First-principles data

HSE predicts that a magnesium dopant on an indium site (site 3 of 4) in In4Sn3O12 [P1] (1 in 8) has a substitution energy of 0.09 eV.

GGA-PBEsol predicts that a tantalum dopant on a vanadium site in alpha-Cu3V2O8 (1 in 4) (remark: doubtful) has a substitution energy of -0.82 eV.

GGA-PBEsol gives Cu substituting for Au in MnPd9Au2 [P4/mmm] (1 in 4) a substitution energy of 0.07 eV.

PET-OMat-S (machine-learned potential) predicts that W substituting for V (site 1 of 3) in TiTa2V3C3 [P3m1] (1 in 12) has a substitution energy of 0.32 eV.

r²SCAN+rVV10 gives a zinc dopant on an indium site (site 1 of 4) in In4Al3As6Sb [Cm] (1 in 12) (remark: doubtful: it includes the strain energy of another functional's geometry) a substitution energy of 0.64 eV.

HSE predicts that a copper dopant on a platinum site in LaPt4Ag [F-43m] (1 in 16) (remark: doubtful) has a substitution energy of 0.64 eV.

LDA predicts that a tin dopant on a bismuth site in SrBi2Al2O7 [R32] (1 in 8) (remark: doubtful: it includes the strain energy of another functional's geometry) has a substitution energy of 0.33 eV.

vdW-DF2 predicts that an indium dopant on a magnesium site (site 3 of 3) in Mg2ZrPt3 [P-3m1] (1 in 12) (remark: doubtful: it includes the strain energy of another functional's geometry) has a substitution energy of 1.35 eV.